Task: estimate the DFT-PBEsol result for NaCl-type CsI.
Answer: cell length a 7.632 Å, D_calc 3.882 g/cm3, nearest-neighbor distance averaged over all atoms 3.816 Å, distance from cesium to the closest atom in its first coordination shell 3.816 Å and distance from cesium to the furthest atom in its first coordination sphere 3.816 Å
Experimentally, it has a = 7.66 Å (β, rock-salt). Experimentally, CsI (CsCl type, Pm-3m) has a density of 4.537 g/cm³ (300 K, X-ray).

Q: What does DFT-PBEsol give for hexagonal close-packed Ag (-1.5% biaxial strain in the (0001) plane) (remark: doubtful)?
A: The strain energy is 5.407 meV per atom.